Computed values

formula  case  theory  remark  Au 4f7/2 binding energy (referenced to the Fermi level, calibrated to one measured line) [eV]  ΔEB(Au 4f7/2) relative to the substrate line [eV]  initial-state Au 4f7/2 chemical shift referenced to the substrate signal [eV]  ΔBE_final(Au 4f7/2) vs. substrate peak [eV]
Au(111) (clean surface)  surface Au atom (bonded to H and 9 Au; 0.1 Å above the adsorbate-free surface's top heavy atom; one of 3 alike) beside the adsorbed product of the step SiH4 → SiH3* + H*, coverage 0.86 per nm²  r2SCAN ΔSCF on r2SCAN+rVV10 geometries  its lab check passed, but had no case like this; the real surface's full reconstruction is left out; the product may have lower forms  83.74  -0.20  -0.18  -0.02